Calculated properties

RPBE run on C segregant at the Σ3 (111)[1-10] STGB in bcc Mo, solute coverage of one atom per 0.69 nm² (remark: the same calculation in r2SCAN missed its lab check) finished: energy change on moving the solute from an interstitial site in bulk Mo to the most stable segregation site = -2.22 eV